Calculated properties

A (11-20) slab of Y3C (~7 Å thick) was studied in HSE06, where its vacuum work function equals 2.77 eV.
A (001) slab of Pt5Ni4 (slab thickness ca. 8 Å, Miller indices {210} in the underlying cubic lattice, Cu substitution at the outermost Ni positions) was studied in r²SCAN (remark: doubtful), where its vacuum work function equals 4.85 eV.